Simulation summary

We ran r2SCAN+D3(BJ) on neutral B in an interstitial position in half-Heusler LaPtBi (F$\bar{4}$3m) (supercell of 24 atoms) and found that its total spin magnetic moment of the cell is 1.073 μB and its max. atomic spin moment m$_s$ is 0.326 μB. We ran DFT-PBEsol on Pb at the Al position (site 1 of 3) in trigonal indium gallium aluminum nitride InGa$_2$Al$_3$N$_6$ (P3m1) (1/9 substitution) and found that its total spin magnetic moment of the cell is 0.920 μB and its max. atomic spin moment m$_s$ is 0.152 μB. When the neutral N vacancy (site 4 of 4) in monoclinic GeSi$_2$N$_4$ (P2$_1$/m) (supercell of 28 atoms) is calculated with PBE+D3(BJ) (remark: doubtful), the total spin magnetic moment of the cell is 0.081 μB and the max. atomic spin moment m$_s$ is 0.029 μB. We ran WC on the neutral H vacancy in inverse perovskite LiSrH$_3$ (supercell of 40 atoms) and found that its total spin magnetic moment of the cell is 0.999 μB and its max. atomic spin moment m$_s$ is 0.040 μB. We ran HSE03 on a neutral P-on-Mn antisite in a sheet of MnPS$_3$ (supercell of 30 atoms) (remark: not the ground state) and found that its total spin magnetic moment of the cell is 24 μB and its max. atomic spin moment m$_s$ is 4.442 μB. When P at the S position in tetragonal silver hafnium sulfide Ag$_4$HfS$_4$ (I$\bar{4}$2m) (1/16 substitution) is calculated with DFT-PBE (remark: doubtful), the total spin magnetic moment of the cell is 0.490 μB and the max. atomic spin moment m$_s$ is 0.073 μB. We ran DFT-PBEsol on As at the Se position in trigonal ordered ZnS$_{0.5}$Se$_{0.5}$ (P3m1) (11.1% As-doped, under +3% (0001) epitaxial strain) (remark: doubtful) and found that its total spin magnetic moment of the cell is 0.497 μB and its max. atomic spin moment m$_s$ is 0.099 μB. When Sn at the Al position (next to 1 Al and 3 S) in hexagonal ordered AlSe$_{0.5}$S$_{0.5}$ (P$\bar{6}$m2) (1/16 substitution) is calculated with PBE+D3(BJ) (remark: doubtful), the total spin magnetic moment of the cell is 0.111 μB and the max. atomic spin moment m$_s$ is 0.009 μB. We ran hybrid DFT (HSE06) on As substituting for Se (site 3 of 3) in Ga4Se3S (Pm) (1 in 12) (remark: doubtful) and found that its total spin magnetic moment of the cell is 0.000 μB and its max. atomic spin moment m$_s$ is 0.000 μB. We ran hybrid DFT (HSE06) on the neutral Mo vacancy (next to 6 Se) in a sheet of ordered MoSe$_{1.75}$S$_{0.25}$ (supercell of 36 atoms) (remark: doubtful) and found that its total spin magnetic moment of the cell is 2 μB. We ran r2SCAN+rVV10 on a neutral Mn-on-Ni antisite in orthorhombic manganese nickel fluoride MnNiF$_4$ (Cmmm) (supercell of 24 atoms) and found that its total spin magnetic moment of the cell is 9 μB and its max. atomic spin moment m$_s$ is 4.141 μB. When neutral interstitial P in orthorhombic In$_6$P$_5$As (C222) (supercell of 24 atoms) is calculated with DFT-PBE (remark: doubtful), the total spin magnetic moment of the cell is 0.428 μB and the max. atomic spin moment m$_s$ is 0.054 μB.